Simulation summary

triclinic CaWON2 [P1] by r²SCAN (remark: signs depend on the cell's orientation) => Pockels coefficient r41 -3.15 pm/V, Pockels coefficient r52 -3.06 pm/V, Pockels coefficient r43 1.54 pm/V, Pockels coefficient r61 1.19 pm/V, Pockels coefficient r21 -0.66 pm/V, Pockels coefficient r53 -0.29 pm/V
Ba2MgBi2 [Cmc21] by r2SCAN and r2SCAN+rVV10 (remark: signs depend on the cell's orientation) => Pockels coefficient r23 1.61 pm/V, Pockels coefficient r33 -1.50 pm/V, Pockels coefficient r42 1.03 pm/V, Pockels coefficient r13 1.03 pm/V, Pockels coefficient r51 0.53 pm/V
tetragonal AgBiCr4O14 [I4] by r²SCAN (remark: signs depend on the cell's orientation) => Pockels coefficient r51 3.23 pm/V, Pockels coefficient r41 -1.91 pm/V, Pockels coefficient r33 -0.92 pm/V, Pockels coefficient r13 -0.85 pm/V
CaAu2GeSe2S2 [C2] by r2SCAN and r2SCAN+rVV10 (remark: signs depend on the cell's orientation) => Pockels coefficient r12 1.81 pm/V, Pockels coefficient r41 1.15 pm/V, Pockels coefficient r63 -1.13 pm/V, Pockels coefficient r43 -1.06 pm/V, Pockels coefficient r32 -0.84 pm/V, Pockels coefficient r22 0.53 pm/V
rhombohedral ZnBeS2 [R3m] by r²SCAN (remark: signs depend on the cell's orientation) => Pockels coefficient r33 -1.08 pm/V, Pockels coefficient r22 0.42 pm/V, Pockels coefficient r51 0.28 pm/V, Pockels coefficient r13 0.25 pm/V
monoclinic BaAu2GeSe2S2 [C2] by r2SCAN and r2SCAN+rVV10 (remark: signs depend on the cell's orientation) => Pockels coefficient r41 -1.16 pm/V, Pockels coefficient r22 -0.56 pm/V
monoclinic Li2SnSe3 [Cc] by r2SCAN and r2SCAN+rVV10 (remark: signs depend on the cell's orientation) => Pockels coefficient r33 -5.29 pm/V, Pockels coefficient r11 -2.38 pm/V, Pockels coefficient r53 -2.19 pm/V, Pockels coefficient r13 1.54 pm/V, Pockels coefficient r21 1.13 pm/V, Pockels coefficient r42 1.01 pm/V
triclinic Sr2As6O11 [P1] by r²SCAN (remark: signs depend on the cell's orientation) => Pockels coefficient r43 -1.03 pm/V, Pockels coefficient r11 1.03 pm/V, Pockels coefficient r13 -0.92 pm/V, Pockels coefficient r12 -0.78 pm/V, Pockels coefficient r62 0.73 pm/V, Pockels coefficient r41 0.68 pm/V
triclinic Ge2B2O5 [P1] by r²SCAN (remark: signs depend on the cell's orientation) => Pockels coefficient r61 0.09 pm/V, Pockels coefficient r41 0.08 pm/V, Pockels coefficient r62 0.07 pm/V, Pockels coefficient r22 0.04 pm/V, Pockels coefficient r63 -0.04 pm/V, Pockels coefficient r31 -0.03 pm/V
orthorhombic Y2MgS4 [Cmc21] by r²SCAN (remark: signs depend on the cell's orientation) => Pockels coefficient r13 -2.64 pm/V, Pockels coefficient r33 1.54 pm/V, Pockels coefficient r51 -1.01 pm/V, Pockels coefficient r42 0.36 pm/V, Pockels coefficient r23 0.01 pm/V
tetragonal AgAlGeSe4 [I-4] by r2SCAN and r2SCAN+rVV10 (remark: signs depend on the cell's orientation) => Pockels coefficient r41 -4.72 pm/V, Pockels coefficient r63 -3.91 pm/V, Pockels coefficient r51 0.57 pm/V, Pockels coefficient r13 0.27 pm/V
AgAlS2 [Pna21] by r²SCAN (remark: signs depend on the cell's orientation) => Pockels coefficient r33 1.63 pm/V, Pockels coefficient r42 -0.91 pm/V, Pockels coefficient r23 -0.88 pm/V, Pockels coefficient r51 -0.86 pm/V, Pockels coefficient r13 -0.77 pm/V
BaB12H12 [P31c] by r²SCAN (remark: signs depend on the cell's orientation) => Pockels coefficient r33 -4.48 pm/V, Pockels coefficient r51 2.49 pm/V, Pockels coefficient r13 2.36 pm/V, Pockels coefficient r11 -0.04 pm/V
triclinic BaCu2SiSeS3 [P1] by r²SCAN (remark: signs depend on the cell's orientation) => Pockels coefficient r33 0.37 pm/V, Pockels coefficient r51 0.23 pm/V, Pockels coefficient r42 0.14 pm/V, Pockels coefficient r52 -0.11 pm/V, Pockels coefficient r21 0.10 pm/V, Pockels coefficient r62 0.03 pm/V
orthorhombic Sr3WN4 [Pmn21] by r²SCAN (remark: signs depend on the cell's orientation) => Pockels coefficient r33 5.01 pm/V, Pockels coefficient r23 -2.16 pm/V, Pockels coefficient r13 -2.06 pm/V, Pockels coefficient r51 -1.58 pm/V, Pockels coefficient r42 -1.22 pm/V
B3 AlSb by r2SCAN and r2SCAN+rVV10 (remark: signs depend on the cell's orientation) => Pockels coefficient r41 -1.85 pm/V